Computed values

SnNi<sub>6</sub>Sb (space group P-6m2)
functional: HSE06
calculated band gap: 0.0 eV